Calculations on V4Fe3Ru2 (P-3m1, no. 164) with r²SCAN yield a G of 89.6 GPa, an elastic modulus (E) of 234 GPa, a Poisson's coefficient ν of 0.30, a D_calc of 8.26 g/cm3, a bulk modulus (K) of 198 GPa and an AU of 0.10.
With r²SCAN+rVV10 shifted to the HSE06 gap, we obtain for CsTlAs (C2/m, no. 12) a long-wavelength refractive index of 3.50, an electronic dielectric constant of 12.2, an index of refraction at 589 nm of 2.71, a long-wavelength birefringence of 1.587, a Δn at 589 nm of 0.877 and a direct optical absorption onset E_onset at 1 μm⁻¹ of 0.78 eV.